At the PBEsol+D3(BJ) level, CuAl$_{2}$AsSe$_{2}$(100) surface [I$\bar{4}$m2, No. 119] (thickness t = 9.9 Å) (remark: doubtful: it includes the strain energy of another functional's geometry) shows a surface energy of 0.95 J/m2.

At the vdW-DF3-opt2 level, intermetallic Sc$_{2}$AgGa$_{2}$(100) surface [P4/mbm, No. 127] (thickness t = 10.1 Å) (remark: doubtful: it includes the strain energy of another functional's geometry) shows a surface energy of 1.65 J/m2.

At the r2SCAN level, the (11$\bar{2}$0) surface plane of titanium indium sulfide (Ti$_{2}$InS) [R3m, No. 160] (thickness t = 8.4 Å) (remark: doubtful: it includes the strain energy of another functional's geometry) shows a surface energy of 1.29 J/m2.

According to HSE06, ordered K$_{1.5}$Na$_{1.5}$Bi(11$\bar{2}$0) surface [P3m1, No. 156] (thickness t = 8.4 Å) has a surface energy of 0.29 J/m2.